Simulation summary

According to r²SCAN with spin–orbit coupling, Bi2 S5 Te1 (Cmcm) (remark: The undoped crystal's own electrons and holes change the coefficient by 10 μV/K or more up to 10¹⁹ per cm³ at 600 K and up to 10²⁰ at 900 K, and the second set's often at heavier doping and lower temperature too. Those values, of which some even have their sign reversed, hang on the gap, and on giving electrons and holes the same relaxation time. r2SCAN usually makes a gap too narrow. HSE06 gives these bands a gap of 0.59 eV) has an intrinsic S at T = 300 K (DOS scattering model) of -623 μV K⁻¹, an intrinsic S at T = 600 K (DOS scattering model) of -374 μV K⁻¹ and an intrinsic S at T = 900 K (DOS scattering model) of -272 μV K⁻¹. According to HSE06 with spin–orbit coupling, electrons in alpha-Si3N4 (P31c) has a Seebeck coefficient at 300 K and a carrier concentration of 1e+18 cm⁻³ of -520 μV K⁻¹, a Seebeck coefficient at 300 K and a carrier concentration of 1e+19 cm⁻³ of -324 μV K⁻¹, a Seebeck coefficient at 300 K and a carrier concentration of 1e+20 cm⁻³ of -145 μV K⁻¹ and a Seebeck coefficient at 300 K and a carrier concentration of 1e+21 cm⁻³ of -48 μV K⁻¹.